DFT results

PBE0-D3(BJ) on r2SCAN+rVV10 geometries predicts that one CO2 molecule in methyl-terminated OSG (SiCOH) with Me/Si ≈ 0.67 (Si$_{27}$C$_{18}$O$_{45}$H$_{54}$ cell) (at one cell's bottleneck, centred 1.95 Å from the nearest atom of the undisturbed glass, closest contact O to H 2.27 Å) (remark: not checked against measurements; the glass is a bond-switching model) has an energy barrier for permeation from the gas phase to the highest saddle point on the most favourable path through the glass of -0.05 eV and a diffusion activation energy E$_{D}$ (maximum along the most favourable pathway through the glass, measured from the most stable site) of 0.37 eV.
ωB97M-V//r2SCAN+rVV10 gives HCHO/Si(100)-p(2×2), clean surface with buckled dimers (coverage 0.85 per nm², intact) (remark: the same calculation in r2SCAN+rVV10 missed its lab check) an electronic adsorption energy ΔE$_{ads}$, exothermic negative of -2.71 eV.
ωB97M-V/SMD//B3LYP-D4 with 12 explicit outer waters predicts that the aqueous equilibrium [Ce(SO4)2(H2O)5] ⇌ [Ce(SO4)2(OH)(H2O)3]⁻ + H2O + H⁺ (ligand, in any protonation state: sulfate) (remark: this method missed its lab check; the method's mean absolute error on like measurements is 1.6 log units) has an acidity constant pK_a at 25 °C of 2.4 and a standard-state reaction Gibbs free energy (25 °C) of 13.9 kJ/mol.
ωB97M-V//ωB97X-D3(BJ) gives the gas-phase dissociation AlHBr2⁺ → AlHBr⁺ + Br (remark: not checked against measurements) a dissociation energy D_0 of 1.21 eV.
r2SCAN+rVV10 predicts that w-ZnO:Mg with Mg at 8.33% of cation sites (stress-free, one quasi-random Zn44Mg4O48 cell) (remark: not checked against measurements) has an open-circuit longitudinal sound velocity along the c axis of 6.58 km s⁻¹.
RPBE//rev-vdW-DF2 gives rhombohedral vanadium(III) iodide (remark: not checked against measurements; open d shells are described poorly without a U) an E$_{form}$ (from solid V and I₂ gas) of -0.5 eV per atom.
RPBE//rev-vdW-DF2 predicts that the decomposition of adsorbed Al(acac)(CH$_{3}$) to adsorbed Al(CH$_{3}$) and an adsorbed acetylacetonate ligand on the Al/Sc-terminated (111) surface of Al$_{3}$Sc (acac: acetylacetonate) (remark: this method puts whole depositions too far uphill) has a reaction energy with each species adsorbed separately of -0.18 eV.
binary-encounter-Bethe (BEB) theory on Hartree-Fock orbitals with an ωB97M-V threshold predicts that gaseous IrH2 (name: iridium dihydride) (remark: not checked against measurements; Hartree-Fock's electronic state may differ from DFT's) has a peak total electron-impact ionisation cross-section of 7.87 Å² and an electron energy at the ionization cross section maximum of 67 eV.